Calculated properties

[RPA@r2SCAN] CaSnS2 (P4/nmm, no. 129), initialized in the P21/m phase (remark: doubtful: it includes the strain energy of another functional's geometry): E_f = -1.48 eV atom⁻¹
[PBEsol+D3(BJ)] AgNaSn2Br6 (R3) (remark: doubtful: it includes the strain energy of another functional's geometry): E_f = -0.99 eV atom⁻¹
[rSCAN] ZrTiCuIn (P4mm, no. 99) (remark: doubtful: it includes the strain energy of another functional's geometry): E_f = -0.19 eV atom⁻¹
[r²SCAN] TiGaN2 (R3m, no. 160): E_f = -1.06 eV atom⁻¹